First-principles data

r2SCAN+rVV10 predicts that C6H6ON2S2 [P2_1] has a theoretical density of 1.64 g/cm^3, a decomposition energy ΔE_d (compound minus competing phases) of 271 meV/atom and an E_coh of 4.70 eV atom⁻¹.
band alignment (HSE06, as a correction to r2SCAN) predicts that a (001) slab of GdVO4 [I4_1/a] has a HSE06 conduction band offset relative to cubic SiC of 0.58 eV, a valence-band discontinuity ΔE_v seen by holes from cubic SiC (HSE06 hybrid functional) of 1.66 eV and a HSE06 barrier height min(Φ_e, Φ_h) from SiC (cubic) for the most stable surface orientation of 0.58 eV.
the study of a defect in HSE06 (with r2SCAN's lattice and size correction) gives Bi_Cd in CdBeSe2 [Pna2_1] an E_C − E_D (HSE06) of 0.81 eV, an E_A − E_VBM of the defect (HSE06) of 2.24 eV and a distance of the deepest charge transition level from the closer band edge, calculated with HSE06 of 0.81 eV.
r2SCAN meta-GGA predicts that a (010) slab of TiV2C [Cmcm] has a γ_surf of 2.72 J/m².